At the optB88-vdW//rev-vdW-DF2 level, Ru(0001) with adsorbed cyclo-CH(CH3)CH2CH2CH2CH2 (remark: the same calculation in rev-vdW-DF2 missed its lab check) shows an adsorption energy E_ads (negative = bound) of -0.85 eV and a formation energy with CH4(g) and H2(g) as reference states of 3.17 eV.
At the ωB97M-V//r²SCAN+rVV10 level, SiHMe3 adsorbed on hydroxylated monoclinic HfO2(-111), with 2.3 terminal OH, 2.3 bridging OH and 2.3 H2O per nm² (coverage 0.76 per nm², intact) (remark: not checked against measurements) shows an adsorption energy (negative if bound) of -0.70 eV.
At the rev-vdW-DF2//r²SCAN+rVV10 level, ZnMe2 adsorbed on Si(100)-(2×1), with one Cl on each dimer atom (coverage 0.85 per nm², intact) (remark: not checked against measurements; at best metastable, as a reacted form is lower in r2SCAN+rVV10) shows an adsorption energy (negative if bound) of -0.23 eV.
At the rev-vdW-DF2//r²SCAN+rVV10 level, Ga2Cl6 adsorbate on the (101) surface of α-cristobalite SiO2 with a single silanol coverage of 4.9 per nm² (coverage 0.61 per nm², intact) (remark: the same calculation in r2SCAN+rVV10 missed its lab check; partly dissociated, with a bond stretched by over 18%) shows an adsorption energy (negative if bound) of -0.94 eV.
According to r²SCAN+rVV10//rev-vdW-DF2, Mo(PhEt)2 adsorbed on Mo(110) precovered with 1.1 PhEt per nm² (1.75 nm² cell, PhEt: ethylbenzene) (remark: the same calculation in rev-vdW-DF2 missed its lab check on clean surfaces) has an adsorption energy E_ads (negative = bound) of -2.04 eV and an adsorption energy penalty vs. the clean surface (positive = weaker binding) of 0.48 eV.
According to rev-vdW-DF2//r²SCAN+rVV10, NH2/freestanding 1L-MoS2 with V_S in the top S plane at a concentration of 1 per 16 sites of that plane (coverage 0.72 per nm², intact) (remark: not checked against measurements) has an adsorption energy (negative if bound) of -3.14 eV.
At the r²SCAN+rVV10 level, HBr adsorbed on hydroxylated m-ZrO2(-111), 4.5 bridging OH nm⁻² (coverage 0.75 per nm², intact) (remark: not checked against measurements; at best metastable, as a reacted form is lower in r2SCAN+rVV10) shows an adsorption energy (negative if bound) of -0.44 eV.
According to RPBE-D3//r²SCAN+rVV10, HfCl4 adsorbed on fluorinated α-Al2O3(0001), with 15.3 bridging F per nm² (coverage 0.73 per nm², intact) (remark: not checked against measurements) has an adsorption energy (negative if bound) of -0.39 eV.
According to r²SCAN+rVV10//rev-vdW-DF2, RhCl(PF3)2 adsorbed on Rh(111) already carrying 5.1 C2H5 adsorbates per square nanometre (1.57 nm² cell) (remark: the same calculation in rev-vdW-DF2 missed its lab check on clean surfaces; the slab's lower magnetic state isn't used) has an adsorption energy E_ads (negative = bound) of -2.24 eV.
At the r²SCAN+rVV10 level, EtOH adsorbed on β-Si3N4(0001) with 6.0 F and 6.0 NH per nm² (coverage 0.67 per nm², intact) (remark: not checked against measurements) shows an adsorption energy (negative if bound) of -0.58 eV.
At the r²SCAN+rVV10 level, SiH3(NiPr2) adsorbate on a clean RuAl(110) substrate (coverage 1.00 per nm², intact) (remark: this method missed its lab check; at best metastable, as a reacted form is lower in r2SCAN+rVV10) shows an adsorption energy (negative if bound) of -1.05 eV.
According to r²SCAN+rVV10, HfCl4 on a 2×2 InP(100) surface terminated in P dimers, one H per dimer (coverage 0.72 per nm², intact) (remark: not checked against measurements) has an adsorption energy (negative if bound) of -1.24 eV.
At the rev-vdW-DF2//r²SCAN+rVV10 level, SiH2(NEt2)2 adsorbed on Si0.5Ge0.5(100)-(2×1), with one Cl on each dimer atom (coverage 0.41 per nm², intact) (remark: not checked against measurements; one random arrangement of the alloy) shows an adsorption energy (negative if bound) of -0.47 eV.
At the RPBE//rev-vdW-DF2 level, Cl(ads) as an atomic adsorbate on Al-terminated Al3Ta(110) (remark: the same calculation in rev-vdW-DF2 missed its lab check) shows an adsorption energy E_ads (negative = bound) of -3.54 eV and a formation energy with HCl(g) and H2(g) as reference states of -1.34 eV.